compound & space group & theory & remark & mixing energy relative to Cs2CaTe2 and Cs2CaS2 in the Ibam structure [meV/atom] \\
\hline
Cs2CaTeS & #46 & PET-OMat-S (machine-learned potential) & doubtful: the cell and its end members may not have kept one structure & 6.762 \\